DFT results

According to v2-sregTM, the calcium gold germanide Ca4Au2Ge (R-3m, #166) has a near-Fermi-level density of states (DOS, window half-width ≈ 0.2 eV) of 0.316 states/eV per atom.

According to PET-OMat-S (machine-learned potential), Mn substituting for Rh in IrRh2Pt (P4/mmm) (1 in 16) has an energy of substitution of -0.64 eV.

At the DFT-LDA level, neutral H at an interstitial site in La8As3PSe4 (R-3m, #166) (supercell size: 32 atoms, reference: pure elements) (remark: doubtful: it includes the strain energy of another functional's geometry) shows a ΔE_f of -0.24 eV.

According to MACE-MPA-0 (machine-learned potential), the (10-10) facet of strontium platinum copper silicide SrPt2CuSi2 (P-3m1, #164) (10.8 Å thick film) has a surface energy of 1.31 J m-2.

At the GGA-PBEsol level, MnFeNi2 (P4/mmm) shows a near-Fermi-level density of states (DOS, window half-width ≈ 0.4 eV) of 1.023 states/eV per atom and a largest atomic spin magnetic moment of 2.770 Bohr magnetons.

At the HSE level, the (1 1 0) intermetallic W3MoCr2 surface (P4/mmm, #123) (4.3 Å thick film) shows a near-Fermi-level density of states (DOS, window half-width ≈ 0.2 eV) of 0.827 states/eV per atom.

At the GGA-PBEsol level, the lead cadmium tin selenide PbCdSn2Se4 (C2/m, #12) shows an E_f of -0.46 eV atom⁻¹.

According to DFT-LDA, Sc2Ge2Se5 (Cm, #8) (remark: doubtful: it includes the strain energy of another functional's geometry) has an E_f of -1.07 eV atom⁻¹.

At the r²SCAN level, a neutral native Te interstitial in Re2SeTe3 (P-1, #2) (supercell size: 36 atoms, reference: pure elements) (remark: doubtful: it includes the strain energy of another functional's geometry) shows a ΔE_f of 3.17 eV.

According to HSE, K-site Rb in KBrF6 (R-3m, #166) (substitution level 1/8) has a theoretical width of the largest electronic gap close to E_F of 5.266 eV and a theoretical electronic gap between occupied and empty levels of 5.266 eV.

According to r²SCAN, the (11-20) Cd4S3Te surface (R3m, #160) (10.6 Å thick film) has an EA of 4.15 eV.

According to r²SCAN+SOC, the (1 1 0) intermetallic Sr4ZnIn surface (P4/mmm, #123) (11.2 Å thick film) (remark: doubtful: it includes the strain energy of another functional's geometry) has a surface energy of 0.47 J m-2.

According to SOGGA11, MnFe2Si (Fm-3m) has a near-Fermi-level density of states (DOS, window half-width ≈ 0.4 eV) of 0.922 states/eV per atom, a spin polarization ratio near the Fermi energy of 79.88 % and a largest atomic spin magnetic moment of 2.491 Bohr magnetons.

According to DFT-LDA, P substituting for O (1-fold site) in AgCrO3F (C2/m) (1 in 12) has a net spin magnetic moment per cell of 1 Bohr magnetons and a largest atomic spin magnetic moment of 0.612 Bohr magnetons.

According to HSE, the (0 1 0) facet of zirconium ruthenium palladium silicide Zr2Ru3PdSi3 (Amm2, #38) (10.9 Å thick film) has a theoretical energy gap of 0.00 eV.

At the vdW-DF-cx level, the calcium iron nitride Ca3FeN3 (Cmcm, #63) shows a magnetization M of 0.31 Bohr magnetons per atom.

According to GGA-PBEsol, the (1 1 0) intermetallic YTi2Co3 surface (P4/mmm, #123) (8.4 Å thick film) has a theoretical energy gap of 0.00 eV.

At the r²SCAN level, intermetallic Pt7Ga2Sn (I4/mmm, #139) shows an E_f of -0.46 eV atom⁻¹.

At the GGA-PBEsol level, the (100) surface of SrMnGe (P4/nmm) (7.9 Å film) shows a near-Fermi-level density of states (DOS, window half-width ≈ 0.2 eV) of 0.558 states/eV per atom, a spin polarization ratio near the Fermi energy of 16.59 % and a largest atomic spin magnetic moment of 2.256 Bohr magnetons.

According to HSE, Bi-site Ge in manganese bismuth sulfide MnBi2S4 (I41/amd, #141) (substitution level 1/8) has a theoretical width of the largest electronic gap close to E_F of 0.922 eV, a theoretical electronic gap between occupied and empty levels of 0.227 eV, a net spin magnetic moment per cell of 0.999 Bohr magnetons and a largest atomic spin magnetic moment of 4.383 Bohr magnetons.

At the DFT-LDA level, Zr-site La (6-fold site) in hexagonal ZrO (substitution level 1/18) shows a near-Fermi-level density of states (DOS, window half-width ≈ 0.4 eV) of 0.131 states/eV per atom.

At the GGA-PBEsol level, a neutral Ga-on-Rh antisite (site 1 of 2) in MnRh2Ga4 (P4/mmm) (28-atom cell, from the pure elements) (remark: doubtful: the cells may be in different spin or electronic states, so their differences needn't come from the stated change) shows a ΔE_f of 1.93 eV.

According to r²SCAN, Mg-site Ca (site 3 of 3) in magnesium phosphide Mg5P8 (C2/m, #12) (substitution level 1/10) has a theoretical width of the largest electronic gap close to E_F of 0.929 eV and a theoretical electronic gap between occupied and empty levels of 0.929 eV.

According to WC, Ag substituting for Cu (site 2 of 2) in CuTa2O6 (Immm) (1 in 4) (remark: doubtful: the cells may be in different spin or electronic states, so their differences needn't come from the stated change) has a net spin magnetic moment per cell of 0.028 Bohr magnetons and a largest atomic spin magnetic moment of 0.532 Bohr magnetons.